1. WAuSbO6 [P42/mnm]: r2SCAN+U total magnetic moment per atom 0.00 μB/atom
2. ordered CdSn0.5Ge0.5N2 [Pmn21]: r2SCAN+rVV10 total magnetic moment per atom 0.00 μB/atom
3. Cd2Ba6As2S5 [R-3m]: r2SCAN meta-GGA total magnetic moment per atom 0.00 μB/atom
4. TlRh [P6/mmm]: r2SCAN+rVV10 total magnetic moment per atom 0.00 μB/atom
5. TaNiBiCaO6 [Pc]: HSE06 hybrid DFT total magnetic moment per atom 0.00 μB/atom
6. Ag2TeO2F4 [Pbcn]: r2SCAN meta-GGA total magnetic moment per atom 0.00 μB/atom
7. ordered Mg0.2Zn0.8O [I-4]: r2SCAN meta-GGA total magnetic moment per atom 0.00 μB/atom
8. ZrTa2B4Bi2 [Immm]: r2SCAN meta-GGA total magnetic moment per atom 0.00 μB/atom